First-principles data

1. rhombohedral NaZr₄Te₈ [R3̄m]: r²SCAN density 5.35 g cm⁻³, formation energy ΔE_cp relative to the most competing phases -1 meV/atom, energy of cohesion 4.32 eV atom⁻¹, Fermi-level density of states 0.40 per eV per atom
2. (112)-oriented orthorhombic AuSi surface [Imma], slab: large: RPBE RPBE E_ad(CO) -0.46 eV
3. orthorhombic Pb₂₇Sn₈ReTe₃₆ [Amm2]: r²SCAN+rVV10 (remark: the magnetic order is undecided) net magnetic moment μ 0.1 μ_B/atom
4. rocksalt LaS: PBEsol compression modulus 90 GPa; vs measured: bulk modulus = 89 GPa
5. Cd2Ge2AsP3 [C2]: HSE06 calculated energy band gap 1.4 eV
6. orthorhombic Th₅Al₆ [Cmmm]: r²SCAN heat of formation -0.4 eV atom⁻¹
7. (001)-oriented orthorhombic La₂AlGe surface [Amm2]: RPBE E_ads(O) from RPBE -1.90 eV, RPBE E_ad(CO) -1.34 eV, RPBE-calculated ΔE_ads(O) − ΔE_ads(CO) -0.56 eV
8. 3R-MoSe2 [R3m]: r²SCAN+rVV10 compression modulus 50 GPa; vs measured: MoSe2 (P63/mmc): bulk modulus = 45.7 GPa
9. orthorhombic Y₃AlC₃ [Pmma]: r²SCAN+rVV10 density 4.39 g cm⁻³, formation energy ΔE_cp relative to the most competing phases -10 meV/atom, energy of cohesion 6.23 eV atom⁻¹, Fermi-level density of states 0.29 per eV per atom
10. PbSe3 [P21/m], no spin: rev-vdW-DF2 density 6.30 g cm⁻³
11. Rb2InGe4As7 [Cm]: r²SCAN density 4.54 g cm⁻³, formation energy ΔE_cp relative to the most competing phases 36 meV/atom, energy of cohesion 3.08 eV atom⁻¹
12. CuBe [Pm-3m]: r²SCAN average formation energy E_f for a vacancy set 1.02 eV
13. rhombohedral BaCN₂: HSE06 heat of formation -0.8 eV atom⁻¹; vs measured: BaCN2 (phase not stated): formation enthalpy = -63.6 kcal/mol, or -0.689 eV/atom (298 K)
14. orthorhombic CsGaP [Immm]: r²SCAN+rVV10 net magnetic moment μ 0.0 μ_B/atom
15. triclinic Ba₂₄Hf₅VO₃₆ [P1̄]: HSE06 calculated energy band gap 3.0 eV
16. rhombohedral K₂Sn₂O₃ [R3̄m]: HSE06+D3 calculated lowest direct bandgap 1.54 eV, calculated band gap with SOC 1.44 eV, density 4.27 g cm⁻³, formation energy ΔE_cp relative to the most competing phases 9 meV/atom; vs measured: density = 3.98 g/cm³ (rhombohedral)